{"compound": "GaSe2", "space_group": "P-1", "method": "r2SCAN+rVV10", "elastic tensor component C45 [GPa]": -2.4, "elastic tensor component C46 [GPa]": -6.3, "elastic tensor component C56 [GPa]": -0.2}
{"compound": "Hf3Zn3C", "space_group": "Fd-3m", "method": "DFT (r2SCAN)", "absorptive part of the interband relative permittivity at 0.5 eV": 53, "absorptive part of the interband relative permittivity at 0.75 eV": 42, "absorptive part of the interband relative permittivity at 1 eV": 44, "absorptive part of the interband relative permittivity at 1.25 eV": 30, "absorptive part of the interband relative permittivity at 1.5 eV": 25, "absorptive part of the interband relative permittivity at 2 eV": 19}
{"compound": "ZrTaMn4", "space_group": "R3m", "method": "DFT (r2SCAN)", "mean Zr Bader volume [Å^3]": 14.4, "mean Ta Bader volume [Å^3]": 19.0, "mean Mn Bader volume [Å^3]": 14.8}
{"compound": "Fe4Pd5Pt4", "space_group": "I4/m", "method": "DFT (r2SCAN)", "mean Fe Bader volume [Å^3]": 10.1, "mean Pd Bader volume [Å^3]": 15.3, "mean Pt Bader volume [Å^3]": 17.6}